Calculated properties

| Formula | System | Theory | Remark | Result |
|---|---|---|---|---|
| aqueous cleavage of the Si-O bond of Si(OH)3-OSO2OH (a cluster model of SiO2 in sulfuric acid) by HO2⁻ (keeping its O-O bond) | plus 3 explicit H2O, etchant conc. 1 M, proceeding associatively | PBE0-D3(BJ)/SMD//B3LYP-D4 | this method missed its lab check | ΔG_RC relative to isolated reactants (T = 25 °C) -131.6 kJ mol⁻¹; first transition-state free energy referenced to the reactants at infinite separation (silicon–oxygen bond formation, 25 °C) -86.6 kJ mol⁻¹; free-energy difference at 25 °C (first intermediate, an adduct, minus separated reactants) -90.8 kJ mol⁻¹; Gibbs free energy of TS2 (2 H transfers) relative to the separated reactants at 25 °C -89.6 kJ mol⁻¹; Gibbs free energy change from the separated reactants to the second intermediate, an adduct, at 25 °C -91.5 kJ mol⁻¹; ΔG(separated reactants → Si-O cleavage TS3) at 25 °C -81.7 kJ mol⁻¹ |
| amorphous In-Zn-O with In:Zn = 2:1 | In atom (bonded to 5 O; to 6 O without the defect; 3.66 Å from the defect) at an O vacancy (charge 0; the missing O was bonded to 3 In and 1 Zn; nearest metals In at 1.6 Å, Zn at 1.8 Å, In at 2.0 Å, In at 2.9 Å and In at 3.7 Å) | r2SCAN | not checked against measurements; a learned potential made the glass; includes a lasting rearrangement of the glass; with the core hole its sign may differ | initial-state In 1s core-level shift (CLS) from the mean In binding energy in the defect-free film 0.10 eV; In 1s BE shift (initial state only, same atom, defective minus pristine) -0.08 eV |
| amorphous indium gallium zinc oxide with an atomic ratio of In:Ga:Zn = 2:3:1 | O atom (of a hydroxyl; neighbours In at 2.23 Å (which has 6 O), In at 2.26 Å (5 O), In at 2.40 Å (6 O); H at 0.984 Å; 0.98 Å from the defect) at interstitial H (charge +1; as a hydroxyl; nearest metals Ga at 2.5 Å, In at 2.6 Å, In at 2.6 Å, In at 2.8 Å and Zn at 3.2 Å) | r2SCAN ΔSCF | a learned potential made the glass; includes a lasting rearrangement of the glass; without the cell's charged background, about 0.2 eV higher per unit of positive charge | O 1s chemical shift in binding energy, referenced to the average of all O sites in the defect-free film 1.32 eV |
| polar orthorhombic Hf0.5Zr0.5O2 with Sn substituting for 6.25% of the cations | uniform switching through the tetragonal structure, (001) film, ε_biax = +2%, one quasirandom Hf15Zr15Sn2O64 cell | HSE06 on r2SCAN+rVV10 geometries | not checked against measurements; the path passes a structure below both polar states; the tetragonal structure is no minimum here, so the path may pass by others | polarization switching barrier 51.8 meV per formula unit |